wurtzite GaN with In on 8.33% of the cation sites, stress-free, one quasi-random Ga44In4N48 cell, single domain / DFT (LDA) (remark: not checked against measurements) / C11: 350 GPa / C12: 136 GPa / C13: 101 GPa / C33: 388 GPa / C44: 91 GPa
Cl2 on α-cristobalite SiO2(101) with 2.4 trimethylsiloxy and 2.4 OH groups per nm², coverage 0.61 per nm², reacted: split into CH3Cl (with CH3 from the surface, unbound) and Cl (on Si), 1 Cl-Cl bond opened / r²SCAN+rVV10 (remark: not checked against measurements; one of several forms of this termination; other products may be lower) / energy change on reactive adsorption of the gas-phase molecule (negative if exothermic): -2.67 eV
aluminium phosphide [F-43m], slip by 1/2[110] on the (001) plane, between atomic planes 1.37 Å apart / DFT (r2SCAN) (remark: not checked against measurements) / γus (normal relaxation only): 2790 mJ/m² / fractional slip displacement at the energy maximum, relaxed only along the plane normal: 0.5 / τ_max (relaxed only along the normal): 25.44 GPa
non-polar orthorhombic (Pbcn) HfO2 with Al on 6.25% of the cation sites and compensating vacancies on 1.56% of the O sites, with the dopants filling adjacent cation planes in turn, normal to the polar phase's b axis, stress-free, Hf30Al2O63 cell / DFT-PBEsol (remark: not checked against measurements) / E − E_Pca2_1: 44.8 meV per formula unit
single Al atom on suspended 1H-MoS2 monolayer with three S-column vacancies surrounding a single ring / HSE06+rVV10 on r²SCAN+rVV10 geometries (remark: the same calculation in r2SCAN+rVV10 missed its lab check) / binding energy at the global-minimum site with respect to the free atom, positive if bound: 4.31 eV / transition-state energy relative to the isolated atom, for passage through the sheet: -3.31 eV / energy at the most stable site relative to an adatom on the pristine sheet: -2.63 eV / ΔETS for passing through the sheet (ref. adatom on pristine sheet): -1.62 eV
dissociation of an isolated IrOF molecule into IrF and O⁻ upon capture of a free electron / B2GP-PLYP-D3(BJ)//ωB97X-D3(BJ) (remark: not checked against measurements; includes a large, rough spin-orbit shift) / thermochemical threshold at 0 K: 4.78 eV
gas-phase reaction [BMe2(NEtMe)]2 → 2 BMe2(NEtMe) / ωB97M(2)//PBE0-D3(BJ) (remark: not checked against measurements) / dissociation enthalpy (T = 298 K): 41.3 kJ/mol
the gas-phase protolysis Ni(acac)2 + N2H4 → Ni(NH2NH)(acac) + Hacac, Hacac: acetylacetone (enol), acac: acetylacetonate / ωB97X-D3(BJ) / H–N interatomic distance for the bond undergoing reaction in the second reactant: 1.02 Å / Mayer bond index for the H-N bond that reacts in the second reactant: 0.99
bare (100) face of Al, recoil ejection of Al from the surface, kick along the outward normal to the Al atom, which has 8 Al-Al bonds to the surface and is outermost, 1.27 nm² cell at 0 K / RPBE on r²SCAN geometries (remark: the same calculation in r2SCAN missed its lab check on differences between elements' cohesive energies) / unrelaxed removal energy of neutral Al (all atoms fixed): 3.66 eV
gas-phase reaction AsMe3 + NH3 → AsMe2(NH2) + CH4 / r²SCAN-D4//PBE0-D3(BJ) (remark: not checked against measurements) / heat of reaction at 298 K (ΔH, negative if exothermic): -9.1 kJ/mol
polar o-HfO2 with 6.25% of the cations replaced by Si, (111) film at -2% biaxial strain, one quasi-random Hf30Si2O64 cell, uniform polarization reversal with the polar and spacer layers swapping roles / DFT-PBEsol (remark: not checked against measurements) / energy of the switched state referenced to the as-built state, dopants staying on the same sites: 0.0 meV per formula unit / Ps = ΔP/2 along the c axis: 44.7 μC cm⁻²
gas-phase fragmentation of SnClBr3⁺ to Cl⁺ and neutral SnBr3 / ωB97M-V//ωB97X-D3(BJ) (remark: not checked against measurements) / E_diss at 0 K: 6.09 eV